Simulation summary

gas-phase dissociation Ru(Me-amd)2(CO) → Ru(Me-amd)(CO) + Me-amd, Me-amd: N,N'-dimethylacetamidinato | B2GP-PLYP-D3(BJ)//ωB97X-D3(BJ) (remark: not checked against measurements) | BDE at 0 K: 3.84 eV
aqueous [Cu(C5H7O2)(OH)(H2O)3], octahedral, doublet, ligand bound by 2 carbonyl O; ligand, in any protonation state: acetylacetonate | B3LYP-D4/C-PCM with 12 explicit outer waters | mean bond length from Cu to the ligand's carbonyl O: 1.984 Å | average Cu–O(hydroxide) bond length: 1.946 angstrom | d_avg(Cu–OH₂): 2.382 angstrom | total number of HBs donated to the outer solvating waters: 7 | number of HOH···solute hydrogen bonds from the outer waters: 6